Computed values

| crystal | space group | case | measured | functional | remark | result |
|---|---|---|---|---|---|---|
| zinc blende gallium monophosphide | #216 | point defect Sb_P, substitution level 1/16 | - | DFT (PBE) | doubtful: it includes the strain energy of another functional's geometry | substitutional energy 0.87 eV |
| hawleyite (cadmium monosulfide) | - | (110) surface, 4.2 Å thick film | CdS (phase not stated): ionisation energy = 6.7 eV (single crystal, (110) face, 1x1 surface) | PBE0@PBE | - | ionisation energy 6.98 eV |
| Mg5ZnO6 | #8 | neutral point defect Li_i, supercell size: 36 atoms, reference: pure elements | - | revPBE | doubtful: it includes the strain energy of another functional's geometry | formation energy 2.28 eV |
| Ga4Te2SeS | - | point defect Ge_Ga (next to 1 Ga, 1 S and 2 Te) in a sheet, 25% Ge substitution | - | DFT (PBE) | - | work function Φ 3.92 eV |
| PbSiCS | #160 | two-dimensional crystal, 2 monolayers | - | revPBE+D3(BJ)+SOC | - | directionally averaged hole effective mass (harmonic mean) 0.560 m_0 |
| orthorhombic dicobalt phosphide(001) slab | - | 13.1 Å thick film | - | DFT (PBEsol) | - | ⟨dNN⟩ 2.166 Å; geometric slab thickness excluding atomic radii 11.56 Å; shortest interatomic distance 2.120 Å |
| MgZn3O4 | Amm2 | (010) surface, 11.9 Å film | - | DFT (PBE) | - | electron affinity 5.80 eV |
| C | Fmmm | neutral H interstitial, 24-atom cell, from the pure elements | - | rev-vdW-DF2 | - | formation energy 1.60 eV |
| GeSi2 | #12 | - | - | DFT (PBE) | - | formation enthalpy 0.02 eV/atom |
| GeSb2Se4 | #160 | two-dimensional crystal, 1L | - | HSE06 hybrid DFT | doubtful | electron affinity 4.69 eV |
| Sn3Se2S4 | #2 | two-dimensional crystal, 1L | - | MACE-MPA-0+D3(BJ) (machine-learned potential) | - | energy of cleavage 0.37 J/m² |
| Ba4Cu2O3S3 | #1 | neutral point defect F_i, 36-atom supercell | - | r2SCAN meta-GGA | doubtful | calculated width of the largest electronic gap close to EF 0.269 eV |
| GeSb2Se2Te2 | - | point defect Bi_Te (3-fold site) in a sheet, substitution level 1/8 | - | HSE06 hybrid DFT | doubtful | total spin magnetic moment of the cell 1 μ_B |
| bcc elemental iron | - | - | shear modulus = 81.6 GPa (293 K), Young's modulus = 197 GPa (refined iron), C11 = 231.4 GPa (α, single crystal), C12 = 141 GPa (α, single crystal), C44 = 112 GPa (bcc, extrapolated to 0 K), Poisson's ratio = 0.28 (α, 293 K) | PET-OMat-S (machine-learned potential) | - | G_Hill 81.40 GPa; Young's modulus E in the Hill approximation 199.9 GPa; elastic stiffness c11 203.6 GPa; elastic stiffness c12 81.94 GPa; elastic stiffness c44 98.91 GPa; polycrystalline Poisson's ratio ν (Hill average) 0.228 |
| schiavinatoite (BNbO4) | - | (110) surface, 4.4 Å thick film | - | DFT (PBE) | - | surface formation energy 1.21 J/m² |
| CoNi3Si8 | Cmmm | neutral Si vacancy (next to 4 Ni), 24-atom cell, from the pure elements | - | MACE-MPA-0 (machine-learned potential) | - | formation energy 1.01 eV |